Simulation summary

PBE0-D3(BJ)//ωB97X-D3(BJ) gives the gas-phase electron-impact dissociative ionization GaH(PH₃) + e⁻ → H⁺ + Ga(PH₃) + 2e⁻ (remark: not checked against measurements) a thermochemical threshold at 0 K of 16.30 eV. CCSD(T)//ωB97X-D3(BJ) gives the gas-phase dissociative ionization e⁻ + BMe(OEt) → BMe⁺ + OEt + 2 e⁻ (remark: not checked against measurements; a structure keeps a stray imaginary mode) a thermochemical threshold at 0 K of 13.46 eV. CCSD(T)//ωB97X-D3(BJ) gives the appearance of Si⁺ from gas-phase SiN under electron impact (co-products: N + 2 e⁻) (parent molecule: silicon mononitride) (remark: not checked against measurements) a thermochemical threshold at 0 K of 12.43 eV. CCSD(T)//ωB97X-D3(BJ) predicts that the gas-phase dissociative ionization e⁻ + SiH2(py) → SiH2 + pyridine⁺ + 2 e⁻ (py: pyridine) (remark: not checked against measurements) has a thermochemical threshold at 0 K of 10.47 eV. ωB97M-V//ωB97X-D3(BJ) gives the gas-phase dissociative electron attachment e⁻ + Ga(CH2tBu)Cl2 → Ga(CH2tBu)Cl + Cl⁻ (remark: not checked against measurements) a thermochemical threshold at 0 K of 0.78 eV. r2SCAN-D4//ωB97X-D3(BJ) predicts that HOSO₃⁻ formation by electron attachment to gas-phase H₂SO₄ with loss of a neutral hydrogen atom (parent molecule: sulfuric acid) (remark: not checked against measurements) has a thermochemical threshold at 0 K of -0.11 eV. PBE0-D3(BJ)//ωB97X-D3(BJ) gives the gas-phase dissociative ionization e⁻ + AsEt → As + C2H5⁺ + 2 e⁻ (remark: not checked against measurements) a thermochemical threshold at 0 K of 10.43 eV. B2GP-PLYP-D3(BJ)//ωB97X-D3(BJ) predicts that the gas-phase ion-pair formation e⁻ + 2-C5F8 → CF3CFCCCF3⁺ + F⁻ + e⁻ (parent molecule: octafluoro-2-pentyne) (remark: not checked against measurements) has a thermochemical threshold at 0 K of 10.29 eV. ωB97M-V//ωB97X-D3(BJ) gives the loss of O⁻ from ReO₂F₃ on gas-phase electron attachment to leave neutral ReOF₃ (remark: not checked against measurements) a thermochemical threshold at 0 K of 3.93 eV. r2SCAN-D4//ωB97X-D3(BJ) gives the gas-phase electron-impact dissociative ionization e + AlH₂I → AlH₂⁺ + I + 2e (remark: not checked against measurements) a thermochemical threshold at 0 K of 10.83 eV. ωB97M-V//ωB97X-D3(BJ) gives the gas-phase DEA pathway of MoCl(OH) with MoCl⁻ as the ionic fragment and OH as the neutral fragment (remark: not checked against measurements; a ground state's spin is unsure) a thermochemical threshold at 0 K of 2.91 eV. PBE0-D3(BJ)//ωB97X-D3(BJ) gives the gas-phase dissociative electron attachment e⁻ + BH2(OH) → BH2⁻ + OH (remark: not checked against measurements; a ground state's spin is unsure) a thermochemical threshold at 0 K of 5.94 eV. B2GP-PLYP-D3(BJ)//ωB97X-D3(BJ) gives AlH₂⁻ formation by electron attachment to gas-phase AlH₂Br with loss of a neutral bromine atom (remark: not checked against measurements) a thermochemical threshold at 0 K of 3.47 eV. PBE0-D3(BJ)//ωB97X-D3(BJ) gives the gas-phase dissociative ionization e⁻ + GaMe(iBu) → Ga(iBu) + CH3⁺ + 2 e⁻ (remark: not checked against measurements) a thermochemical threshold at 0 K of 11.53 eV. CCSD(T)//ωB97X-D3(BJ) gives O⁻ formation from gaseous CrO₂F₂ by electron-induced ion-pair dissociation, leaving CrOF₂⁺ (remark: not checked against measurements; some of this molecule's thresholds have a large triples correction; spin-contaminated) a thermochemical threshold at 0 K of 14.29 eV. CCSD(T)//ωB97X-D3(BJ) predicts that PFCl⁻ formation by electron attachment to gas-phase PF₂Cl with loss of a neutral fluorine atom (remark: not checked against measurements) has a thermochemical threshold at 0 K of 4.10 eV. PBE0-D3(BJ)//ωB97X-D3(BJ) gives the gas-phase dissociative ionization e⁻ + Hf(NMe2)4 → Hf(NMe2)3 + NMe2⁺ + 2 e⁻ (remark: not checked against measurements; a ground state's spin is unsure; the ion is taken intact, though it has a lower isomer) a thermochemical threshold at 0 K of 12.64 eV. B2GP-PLYP-D3(BJ)//ωB97X-D3(BJ) gives the gas-phase dissociative electron attachment e⁻ + APTES → CH3CH2OSi(CH2CH2CH2)(OCH2CH3)2 + NH2⁻ (parent molecule: (3-aminopropyl)triethoxysilane) (remark: not checked against measurements) a thermochemical threshold at 0 K of 2.90 eV. PBE0-D3(BJ)//ωB97X-D3(BJ) gives the gas-phase electron-impact dissociative ionization IrFCl₃ + e⁻ → F⁺ + IrCl₃ + 2e⁻ (remark: not checked against measurements) a thermochemical threshold at 0 K of 20.59 eV. PBE0-D3(BJ)//ωB97X-D3(BJ) predicts that the gas-phase dissociative ionization e⁻ + Te(NMe2) → Te⁺ + NMe2 + 2 e⁻ (remark: not checked against measurements) has a thermochemical threshold at 0 K of 10.87 eV. B2GP-PLYP-D3(BJ)//ωB97X-D3(BJ) predicts that the gas-phase dissociative electron attachment e⁻ + TiCpMe2 → TiCpMe⁻ + CH3 (remark: not checked against measurements; a ground state's spin is unsure) has a thermochemical threshold at 0 K of 2.26 eV. CCSD(T)//ωB97X-D3(BJ) gives the gas-phase dissociative ionization e⁻ + SiCl3(NHMe) → SiCl2(NHMe) + Cl⁺ + 2 e⁻ (remark: not checked against measurements) a thermochemical threshold at 0 K of 17.67 eV. ωB97M-V//ωB97X-D3(BJ) predicts that the gas-phase DI process e⁻ + NiO(OH) → 2e⁻ + NiO⁺ + OH (remark: not checked against measurements) has a thermochemical threshold at 0 K of 12.57 eV. r2SCAN-D4//ωB97X-D3(BJ) predicts that the gas-phase dissociative ionization e⁻ + MoO2(OH)2 → MoO(OH)2⁺ + O + 2 e⁻ (remark: not checked against measurements) has a thermochemical threshold at 0 K of 14.62 eV.